{"formula": "Ni2AgIn", "sg": "Fm-3m", "xc": "DFT (PBE)", "remark": "doubtful: it includes the strain energy of another functional's geometry", "energy of formation [eV/atom]": 0.04}